Computed values

TiN, point defect Y_Ti / GGA-PBEsol (remark: not checked against measurements) / relaxation volume: 9.1 Å^3 / formation energy sensitivity to equibiaxial tensile strain in the (001) plane, ∂E_form/∂ε: -273 meV/% / ∂E_form/∂ε for [100] uniaxial loading with free lateral relaxation, tensile strain positive: -114 meV/%